Calculated properties

stannite Cu2HgSiTe4 (I-42m, no. 121), Pt at the Si position, 1 in 5 | PBEsol | substitutional energy 0.48 eV